low-density amorphous InGaZnO₄ (5.53 g/cm³), O atom (bonded to 2 In and 1 Ga; 3.76 Å from the defect) at interstitial H (charge +1; as a hydroxyl; nearest metals Ga at 2.3 Å, Ga at 2.3 Å, Zn at 2.5 Å, In at 2.9 Å and In at 3.0 Å) by HSE06 on r2SCAN geometries (remark: such values missed their lab check; a learned potential made the glass; includes a lasting rearrangement of the glass) -> quadrupole coupling C_Q of ¹⁷O 5.76 MHz